Computed values

a (110)-oriented monoclinic In₂Ag₂SeS₃ surface (C2) (Se termination above In, from the bulk band edges) was studied in HSE06, where its ionization energy equals 6.1 eV.
Within r2SCAN, a (110)-oriented monoclinic CuCa₂F₈ surface (C2/m) (F termination above F and Cu, from the bulk band edges) (remark: The electron affinity lies outside the usual range, so it may be wrong) is found to have an ionization energy of 9.5 eV.
Within r2SCAN, a (100)-oriented tetragonal Ir₄Ge₅ surface (P4̄c2) (Ge termination above Ge and Ge, from the bulk band edges) is found to have an ionization energy of 4.7 eV.
Within r²SCAN+rVV10, a (010)-oriented monoclinic Sr₃Si₂As₄ surface (C2/c) (Sr termination above SrAs₂, from the bulk band edges) is found to have an ionization energy of 3.9 eV.
Within r²SCAN+rVV10, a (101)-oriented tetragonal Bi₂Mn₂Ba surface (I4/mmm) (half a plane of Ba termination above Mn, from the bulk band edges) is found to have an ionization energy of 2.6 eV.
Within r2SCAN, a (1110)-oriented tetragonal Zn₃Mg₂SeS₄ surface (I4̄m2) (Zn3Mg2SeS4 termination above Zn3Mg2SeS4, from the bulk band edges) is found to have an ionization energy of 6.4 eV.
Within r²SCAN+rVV10, the (20-1) surface of Tl2Cu2Hf3Se8 (C2/m) (ending in Tl over Se, from the bulk band edges) is found to have an ionization energy of 4.5 eV.
Within HSE06, a (100)-oriented monoclinic Zn₂Si₂AsP₃ surface (C2) (half a plane of AsP termination above ZnSi, from the bulk band edges) is found to have an ionization energy of 6.0 eV.
Within HSE06, the (010) surface of Rb2Be2Si2O7 (Pnn2) (ending in Si over Be2O6, from the bulk band edges) is found to have an ionization energy of 7.4 eV.
Within r²SCAN+U, a (110)-oriented orthorhombic MnSiO₃ surface (Pbcn) (O termination above Mn, from the bulk band edges) is found to have an ionization energy of 6.2 eV.
Within HSE06, a (111̄)-oriented monoclinic Ta₂Zn₃O₈ surface (C2/c) (2 O termination above Zn and ZnTaO, from the bulk band edges) is found to have an ionization energy of 8.7 eV.
a (111)-oriented monoclinic CrSc₂F₈ surface (C2/m) (F termination above F and F, from the bulk band edges) was studied in HSE06, where its ionization energy equals 6.0 eV.
a (001)-oriented orthorhombic MgSe₂O₅ surface (Pbcn) (Se termination above O, from the bulk band edges) was studied in HSE06, where its ionization energy equals 6.5 eV.
Within r²SCAN+U, the (110) surface of MnSO4 (Cmcm) (ending in half a plane of Mn over O, from the bulk band edges) is found to have an ionization energy of 6.5 eV.
a (100)-oriented triclinic Rb₂Cu(H₂P₂O₇)₂·2H₂O surface (P1̄) (H (out of HO) termination above O (out of HO) and Rb, from the bulk band edges) was studied in r2SCAN, where its ionization energy equals 5.4 eV.
The (001) surface of piemontite (Ca₂MnAl₂Si₃O₁₃H) (half a plane of Al termination above CaO, from the bulk band edges) was studied in HSE06, where its ionization energy equals 6.8 eV.
a (010)-oriented monoclinic Zn₂CdTe₃ surface (Cc) (CdZnTe termination above Te, from the bulk band edges) was studied in r²SCAN+rVV10, where its ionization energy equals 5.4 eV.
The (001) surface of PtP2O7 (P21/c) (ending in half a plane of O over O, P, PO2, half a plane of O and O, from the bulk band edges) was studied in HSE06, where its ionization energy equals 11.4 eV.
a (101̄)-oriented double perovskite WCa₃O₆ surface (O termination above O, O and Ca, from the bulk band edges) was studied in HSE06, where its ionization energy equals 7.3 eV.
Within HSE06, a (100)-oriented orthorhombic Cu₃PSe₂S₂ surface (Pmn2₁) (S termination above 2 Cu, from the bulk band edges) is found to have an ionization energy of 6.3 eV.
a (001)-oriented monoclinic LaGeS₃ surface (P2₁/c) (S termination above GeS, from the bulk band edges) was studied in r2SCAN, where its ionization energy equals 6.1 eV.
Within r2SCAN, the (100) surface of rock-salt ScN (Fm-3m) (ending in ScN over ScN, from the bulk band edges) is found to have an ionization energy of 3.8 eV.
Within r²SCAN+rVV10, a (011)-oriented orthorhombic ScMgYSe₄ surface (Imma) (half a plane of Y termination above Mg, from the bulk band edges) is found to have an ionization energy of 5.1 eV.
Within r²SCAN+rVV10, a (100)-oriented tetragonal AgKSe surface (P4/nmm) (AgKSe termination above AgKSe, from the bulk band edges) is found to have an ionization energy of 4.0 eV.